DFT results

When rhombohedral Sr2Mg3Se5 in R-3m is calculated with r2SCAN+rVV10, the modulus of rigidity is 35 GPa and the Young's modulus is 87 GPa.
When the (0001) surface plane of hexagonal Zr2Sn in P6_3/mmc is calculated with r2SCAN meta-GGA, the surface energy is 1.60 J/m².
We ran r2SCAN+rVV10 on the (0001) surface plane of rhombohedral Y7N6F2 in R-3m and found that its workfunction is 2.43 eV.
When the (001) surface of TaAg2Al5 in Pmma (slab: large) is calculated with r2SCAN meta-GGA, the r²SCAN ΔE_ads(F) is 0.00 eV.